Simulation summary

Crystal & Space group & Theory & Static dielectric constant \\
\hline
In6WO12 & R-3 & r²SCAN & 35.8 \\
triclinic Mg$_{7}$Cu$_{2}$O$_{9}$ & P-1 & r2SCAN and HSE06 & 12.0 \\
SrAgF5 & C2/c & r2SCAN and HSE06 & 7.4 \\
monoclinic O$_{2}$SnF$_{5}$ & C2 & r2SCAN+rVV10 and HSE06 & 10.5 \\